First-principles data

formula & space group & system & functional & remark & result \\
\hline
ordered Hf$_{0.5}$Ti$_{0.5}$N & R3m, no. 160 & neutral hafnium-on-titanium antisite defect, 28-atom supercell, referenced to the pure elements & HSE06 hybrid DFT & doubtful: it includes the strain energy of another functional's geometry & E$_{form}$ 0.06 eV \\
chromium nickel boride Cr$_{2}$NiB$_{2}$ & Immm, no. 71 & (010) facet, film thickness 10.8 Å & r2SCAN meta-GGA & - & surface formation energy 3.50 J m⁻² \\